First-principles data

Task: estimate the RPBE result for the asymmetric 43.2° grain boundary (5 -8 4)/(-10 -2 1) (Σ35) in L12 Al3Li (remark: not checked against measurements).
Answer: grain-boundary energy γGB 0.55 J/m2

Q: What does DFT (PBEsol) give for a Σ13 symmetric tilt grain boundary with boundary plane (31-40) and tilt axis [0001] in AlB2-type TiB2 (remark: not checked against measurements)?
A: The grain-boundary energy, γGB is 2.896 J/m2.

Task: estimate the DFT (PBEsol) result for the Σ5 (430)/(100)[001] asymmetric tilt grain boundary in fluorite CoSi2 (remark: not checked against measurements; may include another fault beside the boundary; a lower structure may exist).
Answer: grain-boundary energy, γGB 0.952 J/m2

Q: What does RPBE give for CsCl-type IrAl with a Σ19 (331)[1-10] symmetric tilt grain boundary (remark: not checked against measurements)?
A: The grain-boundary energy, γGB is 1.403 J/m2.